Simulation summary

compound, space group, system, theory, remark, result
BaP4Te2, Pnma, -, r2SCAN, -, orientationally averaged static dielectric constant ε(0) 14.9; average polar optical phonon energy ħω_po 13 meV; ⟨ħω_ph⟩ 26 meV
alpha-hafnium tungstate, -, -, r2SCAN, signs depend on the cell's orientation, e14 coefficient 0.17 C/m2
monoclinic MnLiF4, "P2_1/c, monoclinic", -, r²SCAN+U, without LO-TO splitting, highest-frequency Γ mode without LO–TO splitting 624 cm^-1
hexagonal WSe2 (tungsten(IV) selenide), "P-6m2, hexagonal", at 300 K, r²SCAN+rVV10, -, median group velocity v_g of the heat carriers in the direction of maximum thermal conductivity 2.2 km s⁻¹; median phonon scattering time for heat-carrying modes in the direction of best heat conduction 51 ps